polar dissociation of an isolated TeH(CF<sub>3</sub>) molecule to TeH⁻ and CF<sub>3</sub>⁺ by electron impact by PBE0-D3(BJ)//ωB97X-D3(BJ) (remark: not checked against measurements) => thermochemical threshold at 0 K 9.18 eV